Simulation summary

Compound, System, Method, Remark, Lowest-formation-energy charge state with the Fermi level at the valence band edge of amorphous In₂O₃ [e], "Equilibrium defect charge in the n-type limit, E_F = E_C of amorphous In₂O₃ [e]"
an O vacancy with added S near the interface of amorphous HfO2 on amorphous In2O3, 6.5 Å into the amorphous In2O3 from interface 1, HSE06, one site in one model; shallow levels aren't counted; includes a wider rearrangement of the stack; a more oxidized form may be more stable, 3, 0.00